- AuAl in P-6m2, Sn substituting for Al, 1 in 12: r2SCAN unit-cell edge length a 3.965 Å, cell length c 2.795 Å, ⟨d⟩ from the doped site to its 8 NNs 2.816 Å, relative change in volume per atom 2.405 %
- ZnOsF6 in P3, no. 143: PBEsol computed VBM–CBM gap 0.0 eV
- KICl2 in C2/c, (001) surface, 17.3 Å film: LDA conduction band minimum below the vacuum level 4.3 eV
- HfZr2S6 in P-31m, no. 162: LDA elastic constant C44 17.51 GPa, Poisson's ratio νH in the Hill approximation 0.212
- KTeOF3 in P2_1, no. 4, Bi incorporated on the Te sublattice, 1 in 4: PBEsol net spin magnetic moment per cell 1 μB, largest on-site spin moment 0.835 μB
- SrLuCuSe3 in Cmcm, no. 63: HSE06 computed largest Eg near the Fermi energy 1.986 eV, computed gap between the highest occupied and lowest unoccupied levels 1.986 eV
- (100)-oriented Ru2Co3 surface in C2/m, no. 12, 10.9 Å film: LDA (remark: doubtful) vacuum work function 5.1 eV
- MgCd4Se5 in I-4, no. 82: r²SCAN+D3(BJ) (remark: doubtful: it includes the strain energy of another functional's geometry) ΔEf -0.9 eV per atom
- (010)-oriented In2Al3P4Sb surface in Cm, no. 8, 6.1 Å film: HSE06 mean nearest-neighbour distance 2.415 Å, film thickness t from the outermost nuclear positions 4.976 Å, min. internuclear distance 2.312 Å
- (100)-oriented BaZn2Bi2 surface in I4/mmm, no. 139, 10.0 Å film: BLYP γ_surf 0.3 J m-2
- CePd2Si2, (100)-oriented film, about 8 Å thick, with Sr for the outermost Ce: r2SCAN (remark: doubtful) spin polarisation in the vicinity of the Fermi level 17.96 %
- WMoC2 in Imm2, no. 44, Si incorporated on the C sublattice (next to 4 Mo and 2 W), 1 in 16: PET-OMAD-S (machine-learned potential) substitution energy E_sub 2.5 eV